| Formula | Case | Functional | Remark | Additional specific resistance due to the solute [fΩ m²] | Areal resistance [fΩ m²] | Average probability of electron reflection [%] | Landauer G/A [×10¹⁵ S/m²] |
|---|---|---|---|---|---|---|---|
| C at the Σ5 symmetric tilt GB in bcc Mo with boundary plane (310) and tilt axis [001] | interstitial solute, N/A = 6.37 nm⁻² | r2SCAN + Landauer transport | this method missed its lab check on pure metals' clean boundaries; the solute changed the boundary's structure | 1.04 | 1.71 | 67.7 | 0.3964 |
| interstitial H at the Σ3 (112)[1-10] symmetric tilt grain boundary in CsCl-type RuAl | segregant areal density 4.59 nm^-2 | r2SCAN + Landauer transport | this method missed its lab check on pure metals' clean boundaries | -0.031 | 0.624 | 46.0 | 0.7379 |
| Si at the (20-21)[1-210] symmetric tilt grain boundary in hcp Ru | replacing Ru, 4.18 solute atoms per nm² | r2SCAN + Landauer transport | this method missed its lab check on pure metals' clean boundaries; may not be converged | 0.223 | 0.689 | 50.9 | 0.7381 |
| W-doped Σ5 (310)[001] symmetric tilt grain boundary in fcc Ir | replacing Ir, 4.28 solute atoms per nm² | r2SCAN + Landauer transport | this method missed its lab check on pure metals' clean boundaries; may not be converged | 0.184 | 0.973 | 66.5 | 0.6837 |
| chlorine on the Ni sublattice at the Σ3 (111)[1-10] symmetric tilt grain boundary in NiAl with the CsCl structure | segregant areal density 1.76 nm^-2 | r2SCAN + Landauer transport | this method missed its lab check on pure metals' clean boundaries; may not be converged | 0.427 | 1.13 | 54.9 | 0.4871 |
| B-doped Σ5 (310)[001] symmetric tilt grain boundary in fcc Rh | interstitial solute, N/A = 4.38 nm⁻² | r2SCAN + Landauer transport | this method missed its lab check on pure metals' clean boundaries; may not be converged | 0.022 | 0.546 | 56.4 | 1.032 |
| interstitial N at the asymmetric 52.2° grain boundary (3 -4 0)/(2 -11 10) (Σ75) in fcc Cu | site ranked 1 of 90 from the most stable by a learned potential, 1.04 solute atoms per nm² | r2SCAN + Landauer transport | this method missed its lab check on pure metals' clean boundaries | 0.106 | 0.301 | 26.0 | 0.8638 |